A Si dangling bond (backed by two Si and one Ge, a model of the Pb1 centre) with N in place of the Si near the interface of Si0.75Ge0.25(001)/SiO2 interface with Si0.75Ge0.25 pseudomorphically strained to Si (1.0 Å from interface 1 on the Si0.75Ge0.25 side) was studied in HISS (remark: one site in one model; not checked against measurements), where its passivation reaction energy (negative if exothermic) exchanging atoms with N2 molecules and Si (Fermi level at mid-gap of Si0.75Ge0.25) equals -1.51 eV.